First-principles data

interstitial B at the B20 CoSi(001)/Ru(0001) coincidence interface, most stable site, solute coverage 1 per 0.96 nm², surface-cell ratio 5:15, rotation angle 11.6°, Ru strain 2.5% and -1.4% by r²SCAN (remark: an idealized interface, with no sites tried inside the Ru; r2SCAN probably overstates its magnetism; the host has moments that may be an artifact; the interface was relaxed in a higher electronic state) -> shortest B-Co distance from the solute 1.95 Å, shortest B-Ru distance from the solute 2.03 Å, shortest B-Si distance from the solute 2.25 Å, Bader charge of the B solute -0.25 e, Voronoi volume of the B solute 8.9 Å³